DFT results

compound  space group  case  theory  remark  surface energy [J/m2]
BaVF6  R-3  (11-20) surface, 7.4 Å film  PET-OMat-S+D3(BJ) (machine-learned potential)  -  0.3
Sn2RhLa  Cmcm  (100) facet, film thickness 11.3 Å  hybrid DFT (HSE06)  doubtful: it includes the strain energy of another functional's geometry  1.2
ZrTiNbN3  I4mm  (110) surface, 4.4 Å film  WC  doubtful: it includes the strain energy of another functional's geometry  1.6
PdKH  Cmcm  (100) facet, film thickness 5.4 Å  DFT (LDA)  doubtful: it includes the strain energy of another functional's geometry  0.3
alpha-zirconium monosilicide  -  (110) facet, film thickness 9.9 Å  DFT-PBEsol  -  2.1
SbTeSe  C2/m  (100) facet, film thickness 18.8 Å  DFT (r2SCAN)  -  0.3
In2NiCa  Cmcm  (001) facet, film thickness 15.0 Å  AM05  doubtful: it includes the strain energy of another functional's geometry  1.3
GaIn3NAs3  Cm  (010) facet, film thickness 6.0 Å  DFT (r2SCAN)  -  0.6